DFT results

CuNi2SeS2 in Cmc21
functional: r2SCAN
Vzz at the Cu nucleus: 2.67 ×10²¹ V/m²
(Vxx − Vyy)/Vzz at the Cu site: 0.17
abs(CQ) for Cu: 14.2 MHz
highest nuclear quadrupole resonance frequency of copper: 7.12 MHz
Vzz at the Ni nucleus: -4.04 ×10²¹ V/m²
(Vxx − Vyy)/Vzz at the Ni site: 0.89

yttrium dodecaboride (YB12) in Fm-3m
functional: r2SCAN
Vzz at the Y nucleus: 0.00 ×10²¹ V/m²
Vzz at the B nucleus: 1.13 ×10²¹ V/m²
(Vxx − Vyy)/Vzz at the B site: 0.91
abs(CQ) for B: 1.11 MHz
highest nuclear quadrupole resonance frequency of boron: 0.625 MHz

Mo2SbSe2 in P21/m
functional: r2SCAN
Vzz at the Sb nucleus: 30.8 ×10²¹ V/m²
(Vxx − Vyy)/Vzz at the Sb site: 0.36
abs(CQ) for Sb: 404 MHz
highest nuclear quadrupole resonance frequency of antimony: 118 MHz

monophosphate tungsten bronze W4O10(PO4)
functional: r²SCAN+U
Vzz at the P nucleus: -0.52 ×10²¹ V/m²
(Vxx − Vyy)/Vzz at the P site: 0.53